Computed values

At the r2SCAN+U level, F6NaNiRb2 in I4/mmm shows a site-projected magnetic moment of Ni of 0.90 μ_B.
At the r2SCAN+rVV10 level, Al2SiTe in I-42d shows an effective hole mass parallel to the ab plane of 0.38 mₑ and a hole mass parallel to the c-axis of 0.55 mₑ.